Computed values

| crystal | symmetry | method | remark | net magnetic moment μ [Bohr magnetons per atom] |
|---|---|---|---|---|
| Tl2NiMnO6 | P21/c | r2SCAN+U | - | 0.50 |
| Ca4IrO6 | R-3c | HSE06 hybrid DFT | - | 0.09 |
| strontium yttrium silicide (SrY2Si6) | #141 | r2SCAN meta-GGA | - | 0.00 |
| TlNiCl3 | Pm-3m | PBE0 | - | 0.00 |
| WEuO4Cl | #2 | r2SCAN meta-GGA | the magnetic order is undecided | 0.86 |
| sodium lanthanum cadmium fluoride (NaLaCdF6) | #143 | HSE06 hybrid DFT | - | 0.00 |
| AuSi2P3 | #44 | r2SCAN meta-GGA | - | 0.00 |
| cesium iridium hydride (Cs2IrH5) | #42 | r2SCAN meta-GGA | - | 0.00 |
| titanium technetium oxide (TiTc2O6) | #162 | HSE06 hybrid DFT | - | 0.00 |
| palladium zinc arsenide (Pd2ZnAs) | #63 | r2SCAN meta-GGA | - | 0.00 |
| CsGaSnTe4 | C2 | r2SCAN+rVV10 | - | 0.00 |
| Li7BiO6 | R3 | r2SCAN meta-GGA | - | 0.00 |
| barium niobium vanadium oxide (Ba2NbVO6) | #139 | r2SCAN+U | - | 0.00 |
| Cu2SrSiTe4 | #121 | HSEsol | - | 0.00 |
| Ba3As4O12Br2 | #147 | r2SCAN+rVV10 | - | 0.00 |
| Li-Ni-Sn compound LiNiSn | #63 | r2SCAN meta-GGA | - | 0.00 |